DFT results

InGaZnO4 in #10, F-H pair (F_{i}–H_{i}), Ga and Zn ordered in rows, charge +1, spin 1/2, about C1 symmetry, nucleus: In with 6 O at 2.15 to 2.26 Å, 3.16 Å from the atom with the most spin; HSE06 (remark: a lower, rearranged state exists); NQCC of ¹¹⁵In: 206 MHz; EFG asymmetry parameter η: 0.49; Voronoi spin population of the atom: -0.001 electrons; s-orbital spin population in the atom's PAW sphere: -0.001 electrons; spin-up minus spin-down p occupation in the atom's PAW sphere: -0.001 electrons
Ru in P63/mmc, free-standing 0.7 nm thick (10-10) film, 6 atomic layers, both faces Ru-terminated and cut 0.78 Å above the next layer, with 8.7 N atoms/nm² adsorbed in an ordered layer on the top face; r²SCAN (remark: magnetic here, unlike the bulk, perhaps spuriously); separation of atomic planes 1 and 2 from the top after relaxation: 0.717 angstrom; separation of atomic planes 2 and 3 from the top after relaxation: 1.642 angstrom; separation of atomic planes 3 and 4 from the top after relaxation: 0.722 angstrom
single ruthenium adatom on a suspended hexagonal SiO2 bilayer without defects, where it lands; r2SCAN+rVV10 (remark: this method missed its lab check); absolute out-of-plane displacement from the sheet mid-plane: 2.55 angstrom
the reaction RhCl(CO)2* → RhCl(CO)* + CO* on Al/Rh-terminated RhAl(110); rev-vdW-DF2 (remark: it probably has a faster way to split); d(Rh–C) at the transition state for the bond being cleaved: 2.32 angstrom; ν_imag of the transition state (magnitude, slab frozen): 93 1/cm; net adsorbate charge at the transition state from Bader analysis: -1.25 e; zero-point vibrational energy correction to the forward reaction barrier: -0.02 eV
copper at a Σ13 (431)[-111] symmetrical tilt grain boundary in body-centered cubic molybdenum, substituting for Mo, 3.95 solute atoms per nm²; PBEsol + Landauer transport (remark: the same calculation in r2SCAN missed its lab check on pure metals' clean boundaries; may not be converged); additional specific resistance due to the solute: 0.061 fΩ m²; specific resistance: 0.832 fΩ m²; mean probability of electron backscattering at the interface: 50.5 %; G/A (Landauer): 0.6065 ×10¹⁵ S/m²
aqueous half-reaction [VO2Cl(H2O)3] + e⁻ ⇌ [VOCl(OH)2(H2O)]⁻ + H2O; r2SCAN-D4/SMD//B3LYP-D4 with 12 explicit outer waters (remark: the method's mean absolute error on like measurements is 0.30 V); standard potential E° vs. SHE: 0.41 V
α-cristobalite SiO2(101) with 4.9 single silanols per nm², etch step (*O)3SnF + HF(g) → (*O)2SnF2···*OH (HF adding across the Sn-O back bond; Sn in place of the reacting Si atom), 1.63 nm² cell; transition-state theory on HSE06-D3(BJ)//r2SCAN+rVV10 (remark: r2SCAN+rVV10 missed its lab check on barriers); log10 reaction rate (s⁻¹ per free site, from gas, 1 Torr, 250 °C): 4.5; log10 reaction rate (s⁻¹ per free site, from gas, 1 Torr, 600 °C): 3.6
gas-phase ion-pair dissociation e⁻ + SiCl3(OSiH3) → SiCl2(OSiH3)⁺ + Cl⁻ + e⁻; r2SCAN-D4//ωB97X-D3(BJ) (remark: not checked against measurements); thermochemical threshold Eth(0 K): 8.54 eV
bare Cu(100), ordered monolayer of the amine C18H39N (R-NH2 → RNH2*, R = octadecyl); BEEF-vdW on rev-vdW-DF2 geometries (remark: this kind of calculation missed its lab check; at one density or more, not every molecule is bonded to the surface); grafting density giving the lowest per-molecule energy (of 3.94, 4.51 and 5.26): 4.51 molecules/nm²
solid BiCl3, molecular crystal, space group Pnma; r2SCAN-D4//rev-vdW-DF2 (remark: the same calculation in rev-vdW-DF2 missed its lab check on differences between like compounds; melting and decomposition are ignored; the crystal's bond lengths may be wrong, to judge by measurements; the molecule's bonding changes as it leaves the crystal); decimal logarithm of the saturated vapour pressure in Pa at 25 °C: -5.0; decimal logarithm of the saturated vapour pressure in Pa at 175 °C: 1.5; decimal logarithm of the saturated vapour pressure in Pa at 225 °C: 2.8; decimal logarithm of the saturated vapour pressure in Pa at 275 °C: 3.9; temperature giving 1 Torr saturation vapor pressure over the solid: 469 K
bare (0001) surface of α-Al2O3, reaction Al* + BF3(g) → [1 B in Al's place]* + AlF3(g) at a top Al atom (originally bonded to 3 O), 1.37 nm² cell; ωB97M-V//r2SCAN+rVV10 (remark: not checked against measurements); reaction energy of the conversion: -0.44 eV
bare W(110), ordered monolayer of the sulfonic acid C6H6O3S (R-SO3H → RSO3* + ½ H2, R = phenyl), 4.04 molecules per nm², 2 per cell; r2SCAN+rVV10 on rev-vdW-DF2 geometries (remark: not checked against measurements); energy change per molecule on reaction of the gas with the uncoated surface (negative if energy is released): -3.02 eV; substrate workfunction (WF) before SAM deposition: 5.02 eV
gas-phase reaction TeEt2 → TeEt + Et; ωB97M(2)//PBE0-D3(BJ); BDE_298: 221.5 kJ mol⁻¹
4H-SiC, vacancy-H pair (v_{C}–H_{i}), 4H polytype, charge -1, C1 symmetry, local vibrational mode: the 2nd highest of 2, a bend or wag of H across its bonds to Si and Si; r²SCAN; harmonic vibrational frequency: 1051 1/cm; harmonic frequency calculated in the 96-atom host supercell: 1044 1/cm
the reaction SiH2N(CH3)2* → SiHN(CH3)2* + H* on Ni/Si-terminated NiSi(111); RPBE//rev-vdW-DF2 (remark: the surface itself rearranges); Ea from the adsorbed reactant: 0.74 eV
gaseous WOCl4(AsH3)⁻, doublet, anion of: (arsine)tetrachlorooxotungsten; ωB97X-D3(BJ); Hirshfeld charge of the tungsten atom: 0.42 e; Hirshfeld charge of the oxygen atom: -0.32 e; Hirshfeld net atomic charge on each chlorine: -0.29 e; Hirshfeld charge on the arsine ligand: 0.05 e; Hirshfeld spin population on the W atom: 0.82; Hirshfeld spin population on the O atom: -0.04
amorphous HfO2 with 6.7 OH per nm², reaction HfCl4 → HfCl3* + Cl* at a full inhibitor layer of 2,2,6,6-tetramethyl-3,5-heptanedione (enol) (bound by Hthd + OH* → C11H19O2* + H2O; 1.7 per nm²), 1.19 nm² cell; rev-vdW-DF2//r2SCAN+rVV10 (remark: not checked against measurements; in the adsorbed product the ligand only bridges to the surface; one patch of a glass that a learned potential made); energy of the adsorbed products relative to the separated reactants: -0.54 eV
gaseous AlMe2(OEt), name: ethoxodimethylaluminium; r2SCAN-D4//ωB97X-D3(BJ) (remark: not checked against measurements; the ion is at best metastable); EA_ad: 0.08 eV; vertical detachment energy of the anion: 0.84 eV
isolated neutral Hf–Bi atom pair, lowest electronic state found, head-on collision, by centre-of-mass energy; scalar-relativistic PBE0 (remark: not checked against measurements); classical turning point at 300 eV: 1.033 angstrom; classical turning point at 1000 eV: 0.783 angstrom; classical turning point at 3000 eV: 0.590 angstrom
conversion of Ta(NH3)I2* to Ta(NH2)(HI)I* on N-terminated ε-TaN(10-11); harmonic transition-state theory on rev-vdW-DF2 (remark: this method missed its lab check on barriers; the barrier may be far too high, as the path may not begin at the reactant's lowest pose; only an estimate, as no saddle converged); base-10 logarithm of the forward reaction rate constant in s⁻¹ at 200 °C: -7.2; base-10 logarithm of the forward reaction rate constant in s⁻¹ at 300 °C: -3.9; base-10 logarithm of the forward reaction rate constant in s⁻¹ at 400 °C: -1.5; log₁₀ of the backward rate constant kb (s⁻¹) at 300 °C: 7.3
an isolated pair of neutral O and Zr atoms, lowest electronic state found, relative to the separate atoms; scalar-relativistic MP2 (remark: not checked against measurements); interatomic potential energy U(r) at r = 0.3 Å: 2584.5 eV; interatomic potential energy U(r) at r = 0.35 Å: 1757.0 eV; interatomic potential energy U(r) at r = 0.4 Å: 1236.3 eV; interatomic potential energy U(r) at r = 0.45 Å: 897.7 eV; interatomic potential energy U(r) at r = 0.5 Å: 668.4 eV; interatomic potential energy U(r) at r = 0.6 Å: 383.5 eV
lithium- and titanium-codoped wurtzite GaN, with 4.17% and 8.33% of cation sites occupied, respectively, stress-free, one quasi-random Ga42Ti4Li2N48 cell; r²SCAN (remark: not checked against measurements); lattice constant a: 3.196 angstrom; lattice constant c: 5.182 angstrom
Li2La2Si3 in Cmcm, r2SCAN structure, axes a < c < b; PBEsol + Boltzmann transport with a constant relaxation time (remark: the same calculation in r2SCAN missed its lab check on Hall coefficients for a constant mean free path; the mean Hall coefficient's sign depends on the scattering that is assumed; so anisotropic that a polycrystal's value can lie far from the mean); ordinary RH at 295 K (H ∥ a, low-field limit, negative if electron-like): -30.9 ×10⁻¹⁰ m³/C; low-field Hall coefficient R0 for H ∥ b at T = 295 K: 28.8 ×10⁻¹⁰ m³/C; ordinary Hall coefficient R0 in the low-field limit (T = 295 K, H ∥ c, negative for electrons): 25.9 ×10⁻¹⁰ m³/C; direction-averaged initial slope dρ_H/dB of the ordinary Hall resistivity at 295 K (negative if electron-like): 7.96 ×10⁻¹⁰ m³/C
a-In-Ga-Zn-O (In:Ga:Zn = 5:1:3) containing an H_i defect, mean over sites; HSE06 (relaxed in HSE06) (remark: a learned potential made the glass; not checked against measurements; the RPA puts such levels lower in energy; some of its traps are shallow in r2SCAN, and may ionise in a larger cell); (+1/−1) thermodynamic transition level below the conduction band edge: -0.90 eV; (+1/-1) charge transition level below the conduction band minimum, after any downhill hop in each charge state: -0.94 eV